First-principles data

We ran PBEsol ΔSCF on r2SCAN geometries on Cu at the Zn position (Cu$_{Zn}$) in zinc blende ZnS (charge -1, atom: S with 3 Zn at 2.30 Å and 1 Cu at 2.31 Å, 2.3 Å from the defect) (remark: such values missed their lab check, which had only other elements) and found that its S 2p core-level binding energy shift from the defect-free crystal is -0.65 eV.